First-principles data

formula  space group  method  result
hexagonal Y₃Mg₃Rh₂Pt  P6̄2m  DFT-r2SCAN  Mg–Pt nearest-neighbor distance 2.70 Å; Mg–Rh nearest-neighbor distance 2.81 Å; Y–Rh nearest-neighbor distance 2.99 Å
rhombohedral BaSr₇MnTi₇O₂₄  R3m  r2SCAN+U  Mn–O nearest-neighbor distance 1.92 Å; Ti–O nearest-neighbor distance 1.94 Å; Sr–O nearest-neighbor distance 2.70 Å; Ba–O nearest-neighbor distance 2.79 Å
Ca8Cu2Al  C2/m  DFT-r2SCAN  Ca–Cu nearest-neighbor distance 3.01 Å; Ca–Al nearest-neighbor distance 3.28 Å
monoclinic Rb₄AgCl₇  C2/m  r2SCAN+rVV10  Ag–Cl nearest-neighbor distance 2.36 Å; shortest Cl–Cl bond length 2.57 Å; Rb–Cl nearest-neighbor distance 3.12 Å
trigonal BaPoTeO₆  P312  DFT-r2SCAN  Te–O nearest-neighbor distance 1.94 Å; Po–O nearest-neighbor distance 2.25 Å; Ba–O nearest-neighbor distance 2.73 Å
Ba2Sr3Zn2  Cmmm  DFT-r2SCAN  Sr–Zn nearest-neighbor distance 3.37 Å; Ba–Zn nearest-neighbor distance 3.49 Å; shortest Sr–Sr bond length 4.02 Å
cubic Sr₃Co₄Si₄  I4̄3m  DFT-r2SCAN  Co–Si nearest-neighbor distance 2.35 Å; Sr–Si nearest-neighbor distance 3.00 Å
tetragonal Mg₂Co₅GeB₂  P4/mbm  DFT-r2SCAN  Co–B nearest-neighbor distance 2.02 Å; Co–Ge nearest-neighbor distance 2.43 Å; Mg–B nearest-neighbor distance 2.49 Å